Computed values

HSE06 on r²SCAN+rVV10 geometries predicts that polar orthorhombic (Pca21) Hf0.5Zr0.5O2 with Gd on 12.5% of the cation sites and compensating vacancies on 3.12% of the O sites (stress-free, one quasi-random Hf14Zr14Gd4O62 cell, lowest unconstrained path found for polarization reversal in 32 formula units) (remark: not checked against measurements) has an activation barrier for ferroelectric switching of 70.1 meV per formula unit. DFT-LDA gives wurtzite AlN co-doped with Ca (12.5% of cation sites) and Ge (12.5% of cation sites) (stress-free, one quasi-random Al36Ca6Ge6N48 cell, uniform polarization reversal through the layered hexagonal structure) (remark: not checked against measurements) an activation barrier for ferroelectric switching of 224.9 meV per formula unit, a ΔE(reversed − initial), same dopant site occupancy of -7.6 meV per formula unit and a c-axis spontaneous polarization, half the polarization change on switching of 129.4 μC cm⁻². r2SCAN meta-GGA gives wurtzite AlN with Gd on 8.33% of the cation sites (stress-free, one quasi-random Al44Gd4N48 cell, uniform polarization reversal through the layered hexagonal structure) (remark: not checked against measurements) an activation barrier for ferroelectric switching of 243.8 meV per formula unit and a ΔE(reversed − initial), same dopant site occupancy of 0.8 meV per formula unit. r²SCAN+rVV10 gives wurtzite-type AlN with scandium substituted on 16.7% of the cation sites (stress-free, one quasi-random Al40Sc8N48 cell, uniform polarization reversal through the layered hexagonal structure) (remark: not checked against measurements) an activation barrier for ferroelectric switching of 149.4 meV per formula unit and a ΔE(reversed − initial), same dopant site occupancy of 1.1 meV per formula unit.